| compound | symmetry | system | functional | result | experimental value |
|---|---|---|---|---|---|
| PbSi3C2Ge2 | P3m1, trigonal | - | GGA-PBEsol | lowest optical phonon at the zone centre (negative if imaginary) 48.96 cm⁻¹ | - |
| SnO2 | P42/mnm, tetragonal | in the RuO2 lattice | LDA | lowest optical phonon at the zone centre (negative if imaginary) -221.4 cm⁻¹ | - |
| MgSiN2 | R3m, rhombohedral | biaxial ε∥ = -3%, (0001) plane | PET-OMat-S+D3(BJ) (machine-learned potential) | lowest optical phonon at the zone centre (negative if imaginary) 179.7 cm⁻¹ | - |
| LiAg3O2 | R-3m, rhombohedral | - | GGA-PBE | lowest optical phonon at the zone centre (negative if imaginary) 66.34 cm⁻¹ | - |
| Gd2O2Se | P-3m1, trigonal | under uniaxial strain of +0.75% in the [0001] direction | GGA-PBEsol | lowest optical phonon at the zone centre (negative if imaginary) 102.1 cm⁻¹ | - |
| B2 RbCl | - | under uniaxial strain of +3.6% in the [110] direction | GGA-PBEsol | lowest optical phonon at the zone centre (negative if imaginary) 76.69 cm⁻¹; mean electronic relative permittivity 2.725 | unstrained RbCl (NaCl structure, Fm-3m): electronic permittivity 2.19 (square of refractive index) |
| HfO2 | - | 2D slab, -1.2% in-plane biaxial strain | PET-MAD-S 1.6 (machine-learned potential) | lowest optical phonon at the zone centre (negative if imaginary) 291.2 cm⁻¹ | - |
| Cd4Se3Te | P3m1 | - | LDA | lowest optical phonon at the zone centre (negative if imaginary) 24.43 cm⁻¹ | - |